First-principles data

Calculations on intermetallic CeCu2Sn2 [I4/mmm] with r²SCAN yield a net magnetization of 0.20 Bohr magnetons per atom.